At the HSE06 level, a bismuth atom occupying an arsenic lattice site (Bi_As) in BaZrAs2O8 (P-3, no. 147) (substituted fraction x = 1/6) (remark: doubtful: it includes the strain energy of another functional's geometry) shows a substitution energy of 3.88 eV. At the r²SCAN level, a neutral native lanthanum interstitial (La_i) in La13Zn2 (P-1, no. 2) (supercell size: 30 atoms) shows a largest shift of a host atom of 0.559 Å.